First-principles data

[LAK on r²SCAN geometries] amorphous InGaZnO4 of low density (5.24 g/cm³), O atom (bonded to 2 In and 1 Zn at 1.90 to 2.09 Å), defect-free, quenched sample 3 (remark: such values missed their lab check; a learned potential made the glass): ¹⁷O quadrupolar coupling constant C_Q = 3.51 MHz